Computed values

Within r2SCAN + a Boltzmann-Landauer line model, a polycrystalline copper line, fcc, with a 1 nm non-conducting liner (trench twice as deep as wide, 295 K, diffuse walls, grain length a third of the conductor's width) (remark: not checked against measurements; some of the line model's inputs missed their lab checks; the grain boundaries' resistance may not be converged; the grain boundaries' resistance may depend on the cell) is found to have a linear resistance (R per unit length) of the line in a 12 nm wide trench of 515 Ω/μm.

a polycrystalline C11b WSi2 interconnect line with no liner (trench AR 2, 295 K, non-specular walls, grains one line-width long) was studied in r2SCAN + a Boltzmann-Landauer line model (remark: not checked against measurements; some of the line model's inputs missed their lab checks; the grain boundaries' resistance may depend on the cell; the grain boundaries' resistance may not be converged; another form of a grain boundary would change it), where its linear resistance (R per unit length) of the line in a 8 nm wide trench equals 22500 Ω/μm, its linear resistance (R per unit length) of the line in a 10 nm wide trench equals 11600 Ω/μm, its linear resistance (R per unit length) of the line in a 15 nm wide trench equals 3530 Ω/μm, its linear resistance (R per unit length) of the line in a 20 nm wide trench equals 1520 Ω/μm and its linear resistance (R per unit length) of the line in a 50 nm wide trench equals 110 Ω/μm.

Within PBEsol + a Boltzmann-Landauer line model, a polycrystalline C11b MoSi2 interconnect line with a 0.5 nm nonconducting liner (trench AR 2, 295 K, non-specular walls, grains one line-width long) (remark: not checked against measurements; some of the line model's inputs missed their lab checks; the grain boundaries' resistance may depend on the cell; the grain boundaries' resistance may not be converged) is found to have a linear resistance (R per unit length) of the line in a 8 nm wide trench of 39100 Ω/μm, a linear resistance (R per unit length) of the line in a 10 nm wide trench of 19000 Ω/μm, a linear resistance (R per unit length) of the line in a 15 nm wide trench of 5340 Ω/μm, a linear resistance (R per unit length) of the line in a 20 nm wide trench of 2220 Ω/μm and a linear resistance (R per unit length) of the line in a 50 nm wide trench of 151 Ω/μm.

Within r2SCAN + a Boltzmann-Landauer line model, a polycrystalline silver line, fcc, with a 2 nm non-conducting liner (trench AR 2, 295 K, non-specular walls, grains one line-width long) (remark: not checked against measurements; some of the line model's inputs missed their lab checks; the grain boundaries' resistance may not be converged; the grain boundaries' resistance may depend on the cell) is found to have a linear resistance (R per unit length) of the line in a 10 nm wide trench of 1250 Ω/μm, a linear resistance (R per unit length) of the line in a 15 nm wide trench of 276 Ω/μm, a linear resistance (R per unit length) of the line in a 20 nm wide trench of 106 Ω/μm and a linear resistance (R per unit length) of the line in a 50 nm wide trench of 7.53 Ω/μm.

Within PBEsol + a Boltzmann-Landauer line model, a polycrystalline bcc Mo interconnect line with a 2 nm nonconducting liner (trench twice as deep as wide, 295 K, diffuse walls, grains as long as the conductor is wide) (remark: not checked against measurements; some of the line model's inputs missed their lab checks; the grain boundaries' resistance may not be converged) is found to have a linear resistance (R per unit length) of the line in a 10 nm wide trench of 2450 Ω/μm, a linear resistance (R per unit length) of the line in a 15 nm wide trench of 550 Ω/μm, a linear resistance (R per unit length) of the line in a 20 nm wide trench of 219 Ω/μm and a linear resistance (R per unit length) of the line in a 50 nm wide trench of 17.7 Ω/μm.

Within LAK + a Boltzmann-Landauer line model, a polycrystalline C54 TiSi2 interconnect line with a 1 nm nonconducting liner (trench AR 2, 295 K, non-specular walls, grains one line-width long) (remark: not checked against measurements; some of the line model's inputs missed their lab checks) is found to have a linear resistance (R per unit length) of the line in a 8 nm wide trench of 6470 Ω/μm, a linear resistance (R per unit length) of the line in a 10 nm wide trench of 3060 Ω/μm, a linear resistance (R per unit length) of the line in a 15 nm wide trench of 864 Ω/μm, a linear resistance (R per unit length) of the line in a 20 nm wide trench of 376 Ω/μm, a linear resistance (R per unit length) of the line in a 50 nm wide trench of 34.2 Ω/μm and a linear resistance (R per unit length) of the line in a 12 nm wide trench of 1710 Ω/μm.

a polycrystalline θ-CuAl2 interconnect line with a 1 nm nonconducting liner (trench AR 2, 295 K, non-specular walls, grains one line-width long) was studied in PBEsol + a Boltzmann-Landauer line model (remark: not checked against measurements; some of the line model's inputs missed their lab checks; the grain boundaries' resistance may not be converged), where its linear resistance (R per unit length) of the line in a 8 nm wide trench equals 3070 Ω/μm, its linear resistance (R per unit length) of the line in a 10 nm wide trench equals 1450 Ω/μm, its linear resistance (R per unit length) of the line in a 15 nm wide trench equals 413 Ω/μm, its linear resistance (R per unit length) of the line in a 20 nm wide trench equals 180 Ω/μm, its linear resistance (R per unit length) of the line in a 50 nm wide trench equals 16.4 Ω/μm and its linear resistance (R per unit length) of the line in a 12 nm wide trench equals 814 Ω/μm.

a polycrystalline CsCl-type IrAl interconnect line with no liner (trench AR 2, 295 K, non-specular walls, grains one line-width long) was studied in PBEsol + a Boltzmann-Landauer line model (remark: not checked against measurements; some of the line model's inputs missed their lab checks; the grain boundaries' resistance may not be converged), where its linear resistance (R per unit length) of the line in a 8 nm wide trench equals 9490 Ω/μm, its linear resistance (R per unit length) of the line in a 10 nm wide trench equals 4920 Ω/μm, its linear resistance (R per unit length) of the line in a 15 nm wide trench equals 1500 Ω/μm, its linear resistance (R per unit length) of the line in a 20 nm wide trench equals 646 Ω/μm and its linear resistance (R per unit length) of the line in a 50 nm wide trench equals 46.1 Ω/μm.

Within LAK + a Boltzmann-Landauer line model, a polycrystalline fluorite CoSi2 interconnect line with a 1 nm nonconducting liner (trench AR 2, 295 K, non-specular walls, grains one line-width long) (remark: not checked against measurements; some of the line model's inputs missed their lab checks; the grain boundaries' resistance may not be converged; a grain boundary is taken without spin, though a magnetic state lies lower; the grain boundaries' resistance may depend on the cell) is found to have a linear resistance (R per unit length) of the line in a 8 nm wide trench of 6890 Ω/μm, a linear resistance (R per unit length) of the line in a 10 nm wide trench of 3230 Ω/μm, a linear resistance (R per unit length) of the line in a 15 nm wide trench of 905 Ω/μm, a linear resistance (R per unit length) of the line in a 20 nm wide trench of 391 Ω/μm, a linear resistance (R per unit length) of the line in a 50 nm wide trench of 34.9 Ω/μm and a linear resistance (R per unit length) of the line in a 12 nm wide trench of 1800 Ω/μm.

Within LAK + a Boltzmann-Landauer line model, a polycrystalline CsCl-type RhAl interconnect line with a 1 nm nonconducting liner (trench twice as deep as wide, 295 K, diffuse walls, grain length a third of the conductor's width) (remark: not checked against measurements; some of the line model's inputs missed their lab checks; the grain boundaries' resistance may not be converged) is found to have a linear resistance (R per unit length) of the line in a 12 nm wide trench of 6670 Ω/μm.

Within PBEsol + a Boltzmann-Landauer line model, a polycrystalline aluminum line, fcc, with a 1 nm non-conducting liner (trench AR 2, 295 K, non-specular walls, grains one line-width long) (remark: not checked against measurements; some of the line model's inputs missed their lab checks) is found to have a linear resistance (R per unit length) of the line in a 8 nm wide trench of 1510 Ω/μm, a linear resistance (R per unit length) of the line in a 10 nm wide trench of 716 Ω/μm, a linear resistance (R per unit length) of the line in a 15 nm wide trench of 203 Ω/μm, a linear resistance (R per unit length) of the line in a 20 nm wide trench of 88.0 Ω/μm, a linear resistance (R per unit length) of the line in a 50 nm wide trench of 7.89 Ω/μm and a linear resistance (R per unit length) of the line in a 12 nm wide trench of 401 Ω/μm.

Within LAK + a Boltzmann-Landauer line model, a polycrystalline hcp Ru interconnect line with a 0.5 nm nonconducting liner (trench AR 2, 295 K, non-specular walls, grains one line-width long) (remark: not checked against measurements; some of the line model's inputs missed their lab checks; the functionals differ widely on the bulk resistivity; the grain boundaries' resistance may not be converged) is found to have a linear resistance (R per unit length) of the line in a 8 nm wide trench of 2200 Ω/μm, a linear resistance (R per unit length) of the line in a 10 nm wide trench of 1160 Ω/μm, a linear resistance (R per unit length) of the line in a 15 nm wide trench of 389 Ω/μm, a linear resistance (R per unit length) of the line in a 20 nm wide trench of 187 Ω/μm and a linear resistance (R per unit length) of the line in a 50 nm wide trench of 21.5 Ω/μm.

a polycrystalline fluorite NiSi2 interconnect line with a 1 nm nonconducting liner (trench twice as deep as wide, 295 K, diffuse walls, no grain boundaries) was studied in PBEsol + a Boltzmann-Landauer line model (remark: not checked against measurements; some of the line model's inputs missed their lab checks), where its linear resistance (R per unit length) of the line in a 12 nm wide trench equals 883 Ω/μm.

Within r2SCAN + a Boltzmann-Landauer line model, a polycrystalline fcc Ir interconnect line with a 0.5 nm nonconducting liner (trench twice as deep as wide, 295 K, diffuse walls, grains as long as the conductor is wide) (remark: not checked against measurements; some of the line model's inputs missed their lab checks; the functionals differ widely on the bulk resistivity) is found to have a linear resistance (R per unit length) of the line in a 8 nm wide trench of 1570 Ω/μm, a linear resistance (R per unit length) of the line in a 10 nm wide trench of 815 Ω/μm, a linear resistance (R per unit length) of the line in a 15 nm wide trench of 262 Ω/μm, a linear resistance (R per unit length) of the line in a 20 nm wide trench of 122 Ω/μm and a linear resistance (R per unit length) of the line in a 50 nm wide trench of 13.1 Ω/μm.

a polycrystalline MnP-type NiSi interconnect line with a 2 nm nonconducting liner (trench AR 2, 295 K, non-specular walls, grains one line-width long) was studied in r2SCAN + a Boltzmann-Landauer line model (remark: not checked against measurements; some of the line model's inputs missed their lab checks; the grain boundaries' resistance may not be converged; the grain boundaries' resistance may depend on the cell), where its linear resistance (R per unit length) of the line in a 10 nm wide trench equals 5430 Ω/μm, its linear resistance (R per unit length) of the line in a 15 nm wide trench equals 1180 Ω/μm, its linear resistance (R per unit length) of the line in a 20 nm wide trench equals 459 Ω/μm and its linear resistance (R per unit length) of the line in a 50 nm wide trench equals 34.6 Ω/μm.

a polycrystalline gold line, fcc, with a 1 nm non-conducting liner (trench twice as deep as wide, 295 K, diffuse walls, no grain boundaries) was studied in PBEsol + a Boltzmann-Landauer line model (remark: not checked against measurements; some of the line model's inputs missed their lab checks), where its linear resistance (R per unit length) of the line in a 12 nm wide trench equals 351 Ω/μm.